First-principles data

When CuGaTeSe [No. 9] is calculated with r2SCAN+rVV10, the elastic tensor component C11 is 111 GPa, the elastic tensor component C12 is 30.0 GPa, the elastic tensor component C13 is 52.3 GPa, the elastic tensor component C22 is 111 GPa, the elastic tensor component C23 is 52.3 GPa and the elastic tensor component C33 is 89.8 GPa.
We ran r²SCAN on RhZn4 [No. 87] and found that its Fermi-level DOS projected onto Rh 4d orbitals (per eV per Rh atom) is 0.48 and its Fermi-level DOS projected onto Zn 3d orbitals (per eV per Zn atom) is 0.008.
We ran r²SCAN on CaNiGe2Si [No. 107] and found that its shear modulus G is 44.0 GPa, its modulus of elasticity in tension is 114 GPa, its ν is 0.30, its ρ_calc is 5.20 g cm⁻³, its bulk modulus under hydrostatic loading is 93.3 GPa and its AU is 0.13.
When Ni2Pd8Al [No. 12] is calculated with r²SCAN, the magnetization is 0.25 T and the spin polarization at the Fermi level is -63 %.